Simulation summary

CoO6Sr2Te [I4/m] by GGA-PBEsol -> ρ 6.138 g/cm3, mean nearest-neighbor separation 2.087 angstrom, cell parameter a 5.554 angstrom, c lattice constant 8.029 angstrom, mean distance between the cobalt site and the 4 closest atoms 2.041 angstrom